First-principles data

At the r2SCAN with a full core hole level, an O atom (neighbours Ga at 1.78 Å (which has 4 O), Zn at 1.89 Å (4 O), Zn at 1.96 Å (6 O); 3.32 Å from the defect) at an O vacancy (charge +2; the missing O was bonded to 1 Ga and 2 Zn; nearest metals Ga at 2.0 Å, Ga at 3.0 Å, Zn at 3.0 Å, Zn at 3.0 Å and Ga at 3.1 Å) in a-InGaZnO4 (cooling rate 270 K/ps) (remark: such values missed their lab check; a learned potential made the glass; includes a lasting rearrangement of the glass) shows a chemical shift of the O K absorption edge onset vs. the same atom with the defect absent of -0.06 eV and an E_centroid(with defect) − E_centroid(without defect) for the same atom's O K-edge absorption of 0.18 eV.